crystal; symmetry; case; theory; remark; highest phonon wavenumber at q = 0 (without LO–TO splitting) [cm⁻¹]
BiAlPAs; P-4m2; on the lattice of TlAlPAs; HSE06 hybrid DFT; without LO-TO splitting; 445
triclinic CdHg5S2Se4; P1; +1% biaxial strain in the (001) plane; PET-MAD-S 1.6 (machine-learned potential); without LO-TO splitting; 251
tetragonal Hf2TiC3 (hafnium titanium carbide); I4/mmm; -; HSE06 hybrid DFT; without LO-TO splitting; 728
CaBiAsO6; P312; +1% biaxial strain in the (11-20) plane; DFT (PBEsol); without LO-TO splitting; 633